DFT results

Crystal, Space group, Method, Result
ZrAuGa, P6_3mc, PET-OMat-S (machine-learned potential), shear modulus (Hill average) 57.38 GPa; Young's modulus (Hill average) 148.1 GPa; elastic constant C11 211.9 GPa; elastic constant C12 105.6 GPa; elastic constant C13 72.44 GPa; elastic constant C33 156.6 GPa
ordered Cd0.25Zn0.5Hg0.25Se0.75Te0.25, Cm, DFT-PBEsol, shear modulus (Hill average) 19.46 GPa; Young's modulus (Hill average) 52.13 GPa; highest zone-centre vibration of the computed cell 200.0 cm⁻¹; energy of mixing from CdHg3Se3Te and CdZn3Se3Te in the R3m structure 5.254 meV/atom; Poisson's ratio (Hill average) 0.340; longitudinal speed of sound in a polycrystal 3.571 km/s